At the DFT-r2SCAN level, the (11-20) surface of Ga3AlP2Sb2 (space group P3m1) (4.1 Å film) shows a theoretical smallest direct gap of 1.909 eV.
At the DFT-r2SCAN level, MgZr (space group P4/nmm) shows a lattice constant a of 3.101 Å, a lattice constant c of 9.525 Å, a density of 4.188 g/cm³, a mean distance to the nearest neighbour of 3.101 Å and a shortest distance between two atoms of 3.101 Å.
At the PET-MAD-S 1.6 (machine-learned potential) level, the (100) surface of Zr2PtSi2 (space group Immm) (7.6 Å film) shows a surface energy of 2.37 J/m².
According to DFT-PBEsol, a (1 0 0) slab of Ti$_4$N$_5$ (space group I4/m, No. 87) (6.6 Å thin film) has a density of states within about 0.2 eV of the Fermi level of 0.210 states/eV per atom.
At the PET-OMat-S (machine-learned potential) level, Ta$_3$NbSe$_3$S$_3$ (space group Pm, No. 6) shows a volume of 19.4 Å³ per atom.
At the HSE03 level, a neutral Ga-on-In antisite (site 1 of 2) in In2Ga2Al3Sb7 (space group P1) (28-atom cell) shows a theoretical widest gap near the Fermi level of 0.916 eV and a theoretical gap between filled and empty levels of 0.916 eV.
At the PET-OMat-S+D3(BJ) (machine-learned potential) level, an isolated sheet of Bi$_4$Sb$_2$S$_2$Te$_7$ (space group P1, No. 1) (layer number N = 1) shows an energy of formation of -0.16 eV per atom.
According to OFR2, AuRb4KO2Te (space group P4/mmm, No. 123) has a volume of 32.2 Å³ per atom.
According to DFT-HSE06, a (0 1 0) slab of Y$_2$PdGe (space group Amm2, No. 38) (11.6 Å thin film) has a work function of 3.31 eV.
According to r²SCAN-L, Nb$_5$AsTe$_2$ (space group P1, No. 1) (dopant pair: middle) (remark: doubtful: it includes the strain energy of another functional's geometry) has an interaction energy of the pair (negative for attraction) of -0.552 eV.
At the DFT-r2SCAN level, Mg$_\text{Au}^{0}$ in MgScAu$_2$ (space group Fm$\bar{3}$m, No. 225) (supercell size: 64 atoms) shows a mean outward shift of the defect site's first shell of neighbours of 0.088 Å and a largest shift of a host atom of 0.167 Å.
According to DFT-r2SCAN, Ru2Co4Cu (space group P3m1) has an energy of formation of 0.14 eV per atom.
At the DFT-r2SCAN level, Ta8Ga2AlGeC4 (space group Imm2) shows a volume of 14.2 Å³ per atom.
According to DFT-HSE06, spinel Mg$_2$VO$_4$ has a density of states within about 0.4 eV of the Fermi level of 0.000 states/eV per atom and a largest spin moment on one atom of 0.815 μB.
According to DFT-r2SCAN, V$_\text{S}^{0}$ in PdNi$_2$S$_4$ (space group I4$_1$/amd, No. 141) (supercell size: 28 atoms) has a density of states within about 0.4 eV of the Fermi level of 0.481 states/eV per atom.
According to DFT-PBEsol, Fe5PtPd2Ni2 (space group P4mm) has a lattice constant a of 2.618 Å and a lattice constant c of 18.00 Å.